DFT results

We ran RS-DDH on Ga2Al3P4As (Imm2) (at 4 GPa) and found that its calculated bandgap energy is 2.12 eV.